TiSn3Se8 in P2/m, (100) in-plane biaxial strain of +0.75% by PBE+D3(BJ) → density of states within about 0.4 eV of the Fermi level 0.387 states/eV per atom, energy relative to the unstrained cell 0.870 meV/atom, mean in-plane stress, positive in tension 0.740 GPa
Zr2P2S in P63/mmc by BLYP → density of states at the Fermi level 0.052 states/eV per atom
TaWCrC in P-3m1, -2.4% uniaxial deformation along [0001] by optB88-vdW → volume 13.0 Å³/atom
L12 Pt3Zn in Pm-3m by DFT (PBEsol) (remark: without LO-TO splitting) → top optical phonon 199 cm-1
Bi3Sb in Cm, [100] axis strained by +2.25%, remaining dimensions unchanged by DFT (PBE) → calculated band gap 0.00 eV
KCdLuH6 in P3m1 by DFT (PBEsol) → mean electron mass 0.39 m_e
KLaSn2O6 in P4/mmm, (001) in-plane biaxial strain of +0.8% by r2SCAN meta-GGA → lattice constant a 4.087 Å, lattice constant c 8.128 Å, density 6.255 g/cm³, mean distance to the nearest neighbour 2.192 Å, shortest distance from Sn to its first shell of neighbours 2.002 Å, longest distance from Sn to its first shell of neighbours 2.063 Å
PdPtGe2 in P4mm by MACE-MPA-0 (machine-learned potential) → lowest optical phonon at the zone centre (negative if imaginary) 70.17 cm⁻¹
Fe2Pt3Ni3 in Pmmm by PET-OMat-S (machine-learned potential) → lowest optical phonon at the zone centre (negative if imaginary) 92.69 cm⁻¹
LiInS2 in P3m1 by DFT (PBEsol) → lowest optical phonon at the zone centre (negative if imaginary) 54.63 cm⁻¹
SnZnSSe in P-6m2 by rev-vdW-DF2 → volume 29.2 Å³/atom
MoV2 in Fd-3m by PET-OMAD-S (machine-learned potential) → longitudinal speed of sound in a polycrystal 6.168 km/s, transverse speed of sound in a polycrystal 2.908 km/s, elastic Debye temperature 406.5 K
Hg2Zn4Se3Te3 in P3m1, +6.75% shear strain between [11-20] and [0001] by Stillinger-Weber (force field) → lowest optical phonon at the zone centre (negative if imaginary) 25.10 cm⁻¹
FeTaSe4, two-dimensional crystal, uniaxial strain ε_xx = +3.6%, x ∥ shortest lattice vector by DFT (PBE) → transverse strain in the plane -0.912 %
cubic perovskite KNiF3 in Pm-3m, +2.4% uniaxial deformation along [110] by PBE+U → largest spin moment on one atom 1.821 μB; vs observed: unstrained KNiF3 (perovskite, Pm-3m): ordered moment = 1.9 μB (for Ni, neutron diffraction)
Mn2VPO7 in Cm by PBE+U → energy of formation -2.46 eV/atom